{"formula": "rhombohedral CdGe2O2N2", "sg": "R-3m", "xc": "HSE06+D3", "calculated minimum vertical gap between the valence and conduction bands [eV]": 3.34, "theoretical density [g/cm³]": 6.43, "formation energy with respect to competing phases [meV atom⁻¹]": 98}
{"formula": "B2 TiRu", "xc": "DFT-r2SCAN", "total magnetic moment per atom [μ_B/atom]": 0.00}
{"formula": "La8Cu7O19", "sg": "C2/c", "xc": "r2SCAN+U", "calculated minimum vertical gap between the valence and conduction bands [eV]": 1.29}
{"formula": "monoclinic Ca3Mg2Al4Si4As2", "sg": "C2/m", "xc": "r2SCAN with the gap of HSE06, with independent particles", "film k at 365 nm": 2.60, "film n at 365 nm": 4.04}
{"formula": "monoclinic MoO3", "sg": "P21", "xc": "DFT-r2SCAN", "E_f [eV/atom]": -2.07, "observed": "MoO3 (Pnma): formation enthalpy = -180 kcal/mol"}
{"formula": "tetragonal Cs2MgH2F2", "sg": "I4/mmm", "case": "wavelength: 248, thickness: 2000, diameter: 50, bias: 3, gap: HSE06, bands: semilocal", "xc": "AMSET (on r2SCAN's bands)", "photodiode electron mobility μn [cm²/Vs]": 15.7, "μh (photodiode) [cm²/Vs]": 3.0}
{"formula": "tetragonal AgCu2AsS4", "sg": "I-42m", "xc": "DFT-r2SCAN", "lattice thermal conductivity along the most conductive direction at 300 K (BTE, r2SCAN) [W/(m·K)]": 1.34}
{"formula": "orthorhombic VO(110) surface", "sg": "Cmcm", "xc": "DFT-r2SCAN", "E_vac − EF [eV]": 3.19}
{"formula": "Ca3Pd", "sg": "Pnma", "xc": "DFT-r2SCAN", "E_f [eV/atom]": -0.42}
{"formula": "rhombohedral NaPdAl4As2", "sg": "R-3m", "xc": "DFT-PBEsol", "compression modulus [GPa]": 56}
{"formula": "hexagonal Li4B3C5", "sg": "P63/mmc", "xc": "DFT-r2SCAN", "atomic volume [Å³/atom]": 7.3}
{"formula": "tetragonal Ta4Pd5Sn5", "sg": "I-4", "xc": "DFT-r2SCAN", "calculated minimum vertical gap between the valence and conduction bands [eV]": 1.08}
{"formula": "triclinic K5CuO4", "sg": "P-1", "xc": "DFT-HSE06", "a-axis lattice thermal conductivity at 300 K (BTE, HSE06) [W/(m·K)]": 1.03, "lattice contribution to the thermal conductivity along b at 300 K (Boltzmann transport, HSE06 hybrid functional) [W/(m·K)]": 1.30, "lattice part of the thermal conductivity parallel to c at 300 K (Boltzmann transport theory, HSE06 hybrid DFT) [W/(m·K)]": 1.12, "phonon mean-free-path at a normalised accumulated thermal conductivity of 0.5 at 300 K (Peierls–Boltzmann equation, HSE06) [nm]": 12.3, "κL,avg (300 K, isotopically pure, BTE, HSE06) [W/(m·K)]": 1.10, "relative contribution of four-phonon processes to the scattering of heat-carrying modes at 300 K, from the Boltzmann transport equation with HSE06 [%]": 13.8}
{"formula": "Hg3TaW2S6", "sg": "P-62m", "xc": "r2SCAN+rVV10", "theoretical density [g/cm³]": 9.25, "formation energy with respect to competing phases [meV atom⁻¹]": 3, "cohesive energy of the solid [eV/atom]": 4.58, "electronic density of states at the Fermi level N(EF) [per eV per atom]": 0.28}
{"formula": "VW4Mo4", "sg": "Fmmm", "case": "(131) surface", "xc": "DFT-r2SCAN", "surface energy σ [J/m²]": 3.55}
{"formula": "hexagonal Fe3GaTe2", "sg": "P63/mmc", "xc": "DFT-r2SCAN", "E_f [eV/atom]": -0.10}
{"formula": "cubic Sc4SeS3", "sg": "Pm-3m", "xc": "DFT-r2SCAN", "compression modulus [GPa]": 101}
{"formula": "tetragonal ZnTa2O6", "sg": "P42/mnm", "xc": "r2SCANh", "remark": "without LO-TO splitting", "highest Γ-point phonon frequency [1/cm]": 906}
{"formula": "La2Pd2O5", "sg": "P42/m", "xc": "DFT-HSE06", "calculated minimum vertical gap between the valence and conduction bands [eV]": 3.01, "theoretical density [g/cm³]": 7.54, "formation energy with respect to competing phases [meV atom⁻¹]": -56, "observed": "density = 7.555 g/cm³ (powder, X-ray)"}
{"formula": "orthorhombic Ti2O", "sg": "Pbcn", "xc": "DFT-r2SCAN", "theoretical density [g/cm³]": 5.13, "formation energy with respect to competing phases [meV atom⁻¹]": -30, "cohesive energy of the solid [eV/atom]": 6.06, "electronic density of states at the Fermi level N(EF) [per eV per atom]": 0.33, "observed": "Ti2O (hexagonal, P-3m1): density = 5 g/cm³ (X-ray density)"}
{"formula": "tetragonal Ni2B", "sg": "I4/mcm", "xc": "the RPA on formation and cohesion (on r2SCAN's orbitals)", "formation energy in the random phase approximation [eV/atom]": -0.22, "RPA cohesive energy [eV/atom]": 4.92, "observed": "formation enthalpy = -63.8 kJ/mol (tetragonal, 298 K)"}
{"formula": "WOF6", "sg": "Cm", "xc": "r2SCAN+U+rVV10", "E_f [eV/atom]": -2.14}
{"formula": "FeZn3", "sg": "Pm-3m", "case": "double counting: fixed, bands: r2scan, kelvin: 600", "xc": "r2SCAN+DMFT at 600 K with a fixed double counting", "relative resistivity variation (assumed scattering rate 1/τ → 0.1/τ) [%]": 38, "κel (DMFT, PM phase, T = 600 K) [W/(m·K)]": 15.9}
{"formula": "hexagonal PbMnO3", "sg": "P63mc", "xc": "r2SCAN+U", "total magnetic moment per atom [μ_B/atom]": 0.00}